## orthorhombic platinum monosilicide (Pnma), (001) face, 5.9 Å thick layer
RPBE results
calculated band gap: 0.00 eV
experiment: bulk PtSi (B31, Pnma): band gap = 0 eV (a metal, no gap)

## C2 Ta1 W1 (C2/m), (010) face, 7.8 Å thick layer
DFT-PBE results
calculated band gap: 0.00 eV

## Cd6 S1 Se3 Te2 (Cm)
GLLB-SC results
calculated band gap: 1.33 eV

## Ge1 Pd6 Si2 (P-6)
DFT-PBEsol results
calculated band gap: 0.00 eV